DFT results

ωB97M-V//ωB97X-D3(BJ) predicts that the gas-phase DEA reaction AlF2I + e⁻ → AlF2 + I⁻ (remark: not checked against measurements) has a thermodynamic threshold (T = 0 K) of 0.54 eV.

HSE06 predicts that O_{C}–V_{Si} in 3C-SiC (3C polytype, charge -1, spin 1/2, about Cs symmetry, nucleus: C with 3 Si at 1.78 to 1.80 Å, 3.31 Å from the atom with the most spin, mean of 2 alike) has a smallest-magnitude principal value of the ¹³C hyperfine tensor of 20.0 MHz, a principal ¹³C hyperfine coupling constant of intermediate magnitude of 20.2 MHz, a ¹³C hyperfine tensor eigenvalue with the largest absolute value of 39.0 MHz and a core-polarization contribution to the ¹³C isotropic hyperfine coupling constant of -6.61 MHz.

HSE06 gives Sb on Si's site next to a vacancy of Si in diamond cubic Si (Fd-3m) (net spin 0 μB at charge +1 and 1 μB at charge 0) (remark: the spin is unsure) a (+/0) charge transition level above the VBM of 0.20 eV and a donor ionization energy (+/0) of 0.94 eV.

HSE06 on r²SCAN geometries gives an In atom (neighbours O at 2.09, 2.14, 2.15, 2.24 and 2.27 Å; nearest metal Zn at 2.83 Å; 2.19 Å from the defect) at an O vacancy (charge +1; the missing O was bonded to 1 In, 1 Ga and 2 Zn; nearest metals Zn at 1.8 Å, Ga at 1.9 Å, In at 2.2 Å, Zn at 2.4 Å and In at 3.4 Å) in amorphous In-Ga-Zn-O (In:Ga:Zn = 1:1:2) (remark: not checked against measurements; a learned potential made the glass; it may ionize in a larger cell; this method's Ga and In couplings were 30 to 70% too small in two measured radicals; the isotropic part lacks core polarization; this form is never the stable one in HSE06) a ¹¹⁵In isotropic hyperfine coupling constant of 224 MHz, a principal ¹¹⁵In hyperfine coupling constant of least magnitude of 203 MHz, an intermediate-magnitude principal value of the ¹¹⁵In hyperfine tensor of 205 MHz and an A_max(¹¹⁵In) (hyperfine principal value of largest magnitude) of 264 MHz.

r²SCAN+rVV10 predicts that one CH4 molecule in Si28B6P4O75 glass (a borophosphosilicate with Si, B and P in the atomic proportions 14:3:2) (lowest-energy interstitial site of one cell, centre 2.88 Å from the nearest pristine host atom, shortest contact with the host H···O 2.61 Å) (remark: not checked against measurements; the glass is a bond-switching model) has an energy of solution from the gas phase (negative if energetically favourable) of -0.23 eV and a zero-point energy (ZPE) contribution to the energy of solution of 0.06 eV.

B3LYP-D4/C-PCM with no outer waters gives [Si(C2O4)2(OH)(H2O)]⁻ in aqueous solution (octahedral, singlet, ligand bound by 4 carboxyl O; ligand, in any protonation state: oxalate) a bond distance d(O–H) for the H with the most positive atomic charge of 0.974 angstrom, a zero-point energy correction of 255.0 kJ/mol and a CN(Si) of 6.

LAK + Boltzmann transport with a constant mean free path gives rock-salt YSb (Fm-3m) (r2SCAN structure) (remark: the same calculation in r2SCAN missed its lab check; without dispersion, so weakly bound layers or chains may lie too far apart; the mean Hall coefficient's sign depends on the scattering that is assumed) an ordinary Hall coefficient for ω_cτ ≪ 1 at 295 K (R_H < 0 for electrons) of -10.6 ×10⁻¹⁰ m³/C.

HSE06 on r²SCAN+rVV10 geometries gives a free-standing (011) slab of polar orthorhombic (Pca21) Hf0.5Zr0.5O2 with 8 cation layers (polar axis c, Hf and Zr in alternate planes, at +1.5% biaxial strain, with 1 × (OH⁻ added on the positive face and H⁺ added on the negative face) per 39 Å² cell) (remark: not checked against measurements; sensitive to the arrangement of H; the k-mesh can miss a band edge) an EA (bulk band edge, positive polar face) of 2.53 eV and a bulk-referenced electron affinity (negative polarization face) of 0.90 eV.

r2SCAN predicts that an interstitial Ge atom in OSG (SiCOH) with two methyl groups per three Si atoms (lowest-energy site per supercell, averaged over supercells) (remark: not checked against measurements; the glass is a bond-switching model) has a (2+/+) charge transition level above the VBM of 1.68 eV and a (+/0) charge transition level above the VBM of 1.72 eV.

r²SCAN with semicore states predicts that an In atom (bonded to 5 O at 2.07 to 2.32 Å) (the lower in coupling of 2 such) in amorphous In-Ga-Zn oxide (In:Ga:Zn = 2:1:1) (defect-free, quenched sample 7) (remark: such values missed their lab check, which had only other elements; a learned potential made the glass; the sign means little, as η is near 1) has a ¹¹⁵In quadrupole coupling C_Q (eQV_zz/h) of 192 MHz.

PBE0-D3(BJ)/SMD//B3LYP-D4 with no outer waters gives [Pt(H2O)4]²⁺ + SO4²⁻ = [Pt(SO4)(H2O)3] + H2O (aqueous) (ligand, in any protonation state: sulfate) (remark: the same calculation in ωB97M-V/SMD missed its lab check; the method's mean absolute error on like measurements is 8.8 log units) a log10 K_assoc at T = 25 °C of 16.9.

r²SCAN+rVV10 with PBEsol's Born charges and ε∞ predicts that anatase TiO2:Sc,H (1 Sc replacing Ti, 1 interstitial H, 16-formula-unit cell) (lowest arrangement found, stress-free, space group Pm, the ideal anatase cell's axes a ≤ b, single domain at 0 K and fixed strain) (remark: this method missed its lab check) has an effective dielectric constant along the a axis over a ±1 MV/cm field range of 60.0, an induced polarization along the a axis at 1 MV/cm for the stiffer field polarity of 5.21 μC/cm², an energy storage density (ESD) at 1 MV/cm in the stiffer of the ±a directions of 2.55 J/cm³, a P(1 MV/cm) − P(0) along a in the softer sense of 5.23 μC/cm² and an energy-storage density W at E = 1 MV/cm (E ∥ a, softer sense) of 2.58 J/cm³.